Ba2ZrTiO6 (#25), (001) biaxial strain, ε = -2.25% by PBE -> V/N 14.1 A^3/atom
HfZrO4 (Pc) by PBEsol -> V/N 11.1 A^3/atom